Computed values

Compound & Symmetry & System & Functional & Maximum host-atom displacement [Å] \\
\hline
monoclinic GaInN$_{2}$ & Cm, #8 & neutral gallium interstitial, 36-atom supercell & r²SCAN & 0.243 \\